Calculated properties

1. KOCN (potassium cyanate) (Ima2), gap: G0W0: the Bethe-Salpeter equation (on r2SCAN's bands) BSE-calculated electron–hole binding energy of the lowest-lying spin-singlet exciton 2.212 eV, energy separation from S1 to the first bright excitonic state 747 meV, offset above S1 of the lowest singlet exciton that is not optically dark 565 meV, singlet–triplet exchange splitting of the lowest exciton 1001.2 meV